[optB86b-vdW on r2SCAN geometries] MoN in Pnma, dissolved Os, rich limits set by the pure elements or spontaneous vacancies, ignoring other compounds (remark: the same calculation in r2SCAN missed its lab check; the perfect host can distort, which makes this less sure; this route is in doubt): equilibrium activation energy of diffusion by Mo vacancies, from its most stable site (Mo-rich) = 3.86 eV, equilibrium activation energy of diffusion by Mo vacancies, from its most stable site (N-rich) = 2.78 eV